DFT results

Formula & Case & Functional & Remark & Result \\
\hline
bare (111)-oriented rhodium surface & ordered monolayer of the carboxylic acid C9H18O2 (R-COOH → RCOO* + ½ H2, R = octyl) & optB88-vdW on rev-vdW-DF2 geometries & this kind of calculation missed its lab check & surface density that minimises the energy per adsorbed molecule (4.02, 4.6 and 5.36 compared) 4.02 molecules/nm² \\
Pd(110)/w-Al₀.₆₇Sc₀.₃₃N(0001)/Pd(110) capacitor in short circuit & 8 cation planes thick, ordered alloy with zigzag chains of the rarer cation, fcc Pd strained to fit the film, abrupt single-domain model & spin-polarized r²SCAN+rVV10 on geometries relaxed without spin & the same calculation in HSE06 missed its lab check; the electrode is strained by up to 5.6%; an electrode reconstructed & electron SBH at the interface on the tail side of the polarization vector 2.22 eV; electron Schottky barrier height with polarization pointing toward the interface 1.43 eV; Schottky barrier for holes ΦBp (P away from the contact) 0.82 eV; hole Schottky barrier height with polarization pointing toward the interface 1.61 eV \\
hydroxylated alpha-Al₂O₃ (1-102) carrying 4.1 × 10¹⁴ terminal and 4.1 × 10¹⁴ bridging OH per cm² & band of the bend of OH bonded to three Al (the lower in wavenumber of 2 such; 4 modes per cell) at the reacting site before the step O-H* + HfCl4 → O-HfCl3* + HCl, 1.2 nm² cell & DFT (PBEsol) & not checked against measurements; rough, from few k-points & IR intensity per cell summed over both in-plane directions 330 km/mol \\
AlN(0001) with 0.75 F per top-layer Al atom & surface F atom (bonded to Al; 0.1 Å below the adsorbate-free surface's top heavy atom; F-Al 1.67 Å; one of 3 alike) beside intact adsorbed SiMe3Cl, coverage 1.00 per nm² & r²SCAN on r²SCAN+rVV10 geometries & the slab has an unscreened polarization field; at best metastable, as a reacted form is lower; a bond of the surface opens & initial-state Bader charge of F (no core hole) -0.85 e; Bader charge on F in the core-hole state, including the charge of the hole -0.02 e; difference between the highest and lowest initial-state F 1s shifts of like atoms 0.26 eV \\